Computed values

Within DFT (LDA), arsenic substituting for phosphorus (As_{P}) in orthorhombic Pd₂BaPSb [Fmmm, no. 69] (1 of 6 replaced) is found to have an average DOS within approximately ±0.4 eV of the Fermi level of 0.439 states/eV per atom.
InHf₂C MAX phase was studied in DFT (r2SCAN), where its average DOS within approximately ±0.4 eV of the Fermi level equals 0.257 states/eV per atom.
Bismuth substituting for tin (Bi_{Sn}) (site 7 of 8) in monoclinic ordered Sn₀.₅Ge₀.₁₈₇₅Si₀.₃₁₂₅ [Pm, no. 6] (1 of 16 replaced) was studied in DFT (r2SCAN), where its average DOS within approximately ±0.4 eV of the Fermi level equals 0.153 states/eV per atom.
A neutral vacant zirconium site (Va_{Zr}) in trigonal ZrHfC [P3m1, no. 156] (27-atom supercell) was studied in DFT (r2SCAN), where its average DOS within approximately ±0.4 eV of the Fermi level equals 0.673 states/eV per atom.